Computed values

Al segregated at the Σ7 (21-30)[0001] symmetric tilt grain boundary in hcp Ru (Γ = 1/0.61 atoms/nm²) was studied in r2SCAN (remark: this method missed its lab check), where its solute binding energy at the most stable site relative to a substitutional site in bulk Ru, negative if bound equals -0.75 eV.